Task: estimate the r2SCAN result for an O atom (bonded to 1 In, 1 Ga and 2 Zn at 1.86 to 2.17 Å) (the higher in coupling of 2 such) in a-InGaZnO4 (cooling rate 3 K/ps) (quenched sample no. 1, free of defects) (remark: such values missed their lab check; a learned potential made the glass).
Answer: quadrupole coupling C_Q of ¹⁷O 2.81 MHz and field-gradient asymmetry η 0.82

Task: estimate the LAK on r2SCAN geometries result for an O atom (bonded to 1 In, 2 Ga and 1 Zn; 2.45 Å from the defect) at interstitial H (charge +1; as a hydroxyl; nearest metals Zn at 2.4 Å, Zn at 2.5 Å, In at 2.6 Å, Ga at 2.6 Å and In at 2.7 Å) in a-In–Ga–Zn–O with cation ratio In:Ga:Zn = 1:3:2 (remark: such values missed their lab check; a learned potential made the glass).
Answer: quadrupole coupling C_Q of ¹⁷O -1.07 MHz